r2SCAN+rVV10 gives trirutile Bi₂MgO₆(110) covered by NiAs-type RhTe(10-10) (remark: this method failed a lab check: work of separation) a work of separation (WoS) of 1.35 J m-2.
r2SCAN+rVV10 predicts that P6/mmm ThIr5(0001) on P-31c Ti3O(0001) has a work of separation (WoS) of 7.06 J m-2, a d_min (film–substrate) of 2.59 Å and a contact potential of 0.65 eV.
r2SCAN+rVV10 gives tetragonal InGaP₂(112) [zincblende (110)] covered by tetragonal ZnGeAs₂(110), coincidence cell 2 an interfacial separation energy per unit area of 1.73 J m-2, a closest approach of atoms across the junction of 2.33 Å and a dipole at the interface of 0.07 eV.
r2SCAN+rVV10 gives orthorhombic Sr₂Si(100) covered by orthorhombic Ca₂Sn(100) a work of separation (WoS) of 1.49 J m-2, a d_min (film–substrate) of 3.13 Å and an interfacial dipole energy of 0.75 eV.
r2SCAN+rVV10 gives rhombohedral KPrTe₂(10-11) covered by cubic MgS(100) a work of separation (WoS) of 0.25 J m-2, a d_min (film–substrate) of 3.11 Å and an interfacial dipole energy of 0.61 eV.
r2SCAN+rVV10 gives cubic InP(110) covered by rhombohedral Ni₃Se₂(01-12) (remark: this method failed a lab check: work of separation) a work of separation (WoS) of 1.23 J m-2.
r2SCAN+rVV10 gives cubic YSb(100) covered by cubic HfN(100) a work of separation (WoS) of 1.72 J m-2, a d_min (film–substrate) of 2.66 Å and a contact potential of -1.12 eV.
r2SCAN+rVV10 predicts that orthorhombic PbZrO₃(001) covered by tetragonal AlGaAs₂(100) [zincblende (110)] has a work of separation (WoS) of 1.22 J m-2, a d_min (film–substrate) of 1.77 Å and an interfacial dipole energy of 2.39 eV.
r2SCAN+rVV10 predicts that rhombohedral Ba₃W₂O₉(11-23) covered by CsCl-type PrHg(110) (remark: this method failed a lab check: work of separation) has a work of separation (WoS) of 1.30 J m-2.
r2SCAN+rVV10 predicts that Sb(0001) on TiSi2(111) (C49 structure) has an interfacial cleavage energy of 0.74 J m-2, a contact angle of 0 ° and a film–substrate separation of 2.21 Å.
r2SCAN+rVV10 predicts that P4/nmm ThOS(001) on F-43m InSb(110) has a work of separation (WoS) of 0.26 J m-2, a d_min (film–substrate) of 3.45 Å and an interfacial dipole energy of 0.31 eV.
r2SCAN+rVV10 gives Mo(110) bonded to In₂O₃(110) (bixbyite structure) (remark: this method failed a lab check: a work of adhesion's change between two substrates) an interfacial cleavage energy of 2.50 J m-2, a work of adhesion (capped at twice the metal surface energy) of 2.50 J m-2 and a contact angle of 105 °.
r2SCAN+rVV10 predicts that Pm-3m YMg(100) on P21/c HfO2(10-1) (remark: this method failed a lab check: work of separation) has a work of separation (WoS) of 1.80 J m-2.
r2SCAN+rVV10 gives tetragonal TiAl(001) covered by B2 TbMg(100) a work of separation (WoS) of 2.61 J m-2, a d_min (film–substrate) of 2.83 Å and a contact potential of -1.80 eV.
r2SCAN+rVV10 gives Nb(110) on MoSi2(001) (molybdenum disilicide structure) (remark: this method failed its lab check) an interfacial cleavage energy of 4.40 J m-2, a work of adhesion (capped at twice the metal surface energy) of 4.40 J m-2 and a contact angle of 39 °.
r2SCAN+rVV10 gives tetragonal ZnSnP₂(110) covered by zinc-blende BeTe(110) an interfacial separation energy per unit area of 1.53 J m-2, a closest approach of atoms across the junction of 2.12 Å and a dipole at the interface of -0.12 eV.